First-principles data

When rhombohedral MoSi$_{2}$CN$_{3}$ [R3m] is calculated with r²SCAN, the formation enthalpy is -0.61 eV/atom. We ran r2SCAN+rVV10 on TeSe [P1] and found that its mass density is 5.69 g/cc, its energy relative to the most stable decomposition products is 2 meV per atom and its cohesive energy E$_{c}$ is 2.62 eV/atom. When tetragonal Ba$_{7}$Hg$_{2}$Zn$_{4}$Hf$_{4}$O$_{21}$ [I$\bar{4}$m2] is calculated with r²SCAN, the magnetization M is 0.00 μB per atom. When triclinic Ba$_{4}$Ti$_{4}$(CN$_{2}$)F$_{22}$ [P$\bar{1}$] is calculated with r2SCANh, the formation enthalpy is -3.63 eV/atom.